Computed values

According to r2SCAN on r2SCAN+rVV10 geometries, a C atom (in C10H14IrO4; bonded to H and 2 C; C-C 1.40 to 1.42 Å) of the adsorbed product of the step O-H* + Ir(acac)3 → O-Ir(acac)2* + Hacac on hydroxylated α-Al2O3(0001), with 15.3 bridging OH per nm² (coverage 0.73 per nm²) (remark: the product may have lower forms) has a ground-state partial charge on C from Bader analysis of -0.03 e, a C Bader charge (core-hole state, incl. hole charge) of -1.27 e and a Bader electrons gained by the adsorbate upon core-hole creation (overestimates the charge transfer) of 0.16.
According to ωB97X-D3(BJ), the gas-phase formation of WH2F4 and AlH2F from WHF5 and AlH3 via ligand exchange has an entropy change of the reaction at 298 K and 1 bar of 4.5 J/(mol K) and a ZPE correction to ΔH_rxn of 7.7 kJ mol⁻¹.
According to transition-state theory on rev-vdW-DF2//r2SCAN+rVV10, the etch step (*O)3Si(OSi(CH3)3) + H2O(g) → (*O)3Si(OH) + Si(CH3)3(OH)(g) (H2O replacing OSi(CH3)3) on amorphous SiO2 carrying 2.1 O-bound trimethylsilyl groups and 2.1 OH on each square nanometer (at the Si that starts bonded to O at 1.59, O at 1.61, O at 1.65 and O at 1.65 Å, whose 1.59 Å bond breaks, 1.45 nm² cell) (remark: r2SCAN+rVV10 missed its lab check on barriers; one patch of a glass that a learned potential made; one site of one small amorphous model) has a log10 of the forward rate per vacant site (s⁻¹) from the gas at a reactant partial pressure of 1 Torr and 25 °C of -11.6, a log10 of the forward rate per vacant site (s⁻¹) from the gas at a reactant partial pressure of 1 Torr and 250 °C of -5.8, a log10 of the forward rate per vacant site (s⁻¹) from the gas at a reactant partial pressure of 1 Torr and 600 °C of -2.6, a log10 of the elementary-step rate constant in s⁻¹ from the adsorbed state at T = 25 °C of -6.7, a log10 of the elementary-step rate constant in s⁻¹ from the adsorbed state at T = 250 °C of 1.1 and a log10 of the elementary-step rate constant in s⁻¹ from the adsorbed state at T = 600 °C of 5.2.
At the r2SCAN on r2SCAN+rVV10 geometries level, one H2 molecule in a-ZrSiO4 (at one cell's lowest site, centred 2.52 Å from the nearest atom of the undisturbed glass, closest contact H to O 2.34 Å) (remark: not checked against measurements; a learned potential made the glass) shows a solution energy (relative to the free gas, negative if bound) of 0.02 eV.